compound; system; theory; remark; result
Mo(N(CH3)2)4 adsorbed on Si-terminated tetragonal MoSi2(112); -; rev-vdW-DF2; "this method missed its lab check on binding energies; some starts fell apart, so it may be short-lived"; "harmonic free energy of adsorption at 10 Pa (200 °C) -0.10 eV; harmonic free energy of adsorption at 10 Pa (300 °C) 0.21 eV; harmonic free energy of adsorption at 10 Pa (400 °C) 0.52 eV"
HfO2 in the polar orthorhombic Pca2_1 structure with Al replacing 6.25% of the cations and O vacancies on 1.56% (compensating) and 1.56% (uncompensated) of the O sites; σ = 0, Hf30Al2O62 SQS (one configuration), monodomain, direction 1 = longest axis, direction 3 = +P defined from the fluorite structure; r²SCAN+rVV10; not checked against measurements; "piezoelectric constant d33 -2.7 pm/V; piezoelectric constant d31 -5.1 pm/V; piezoelectric constant d32 -1.0 pm/V; piezoelectric constant d15 -7.8 pm/V; piezoelectric constant d24 9.1 pm/V; piezoelectric constant d33,f of a clamped film (along c) -4.23 pm/V"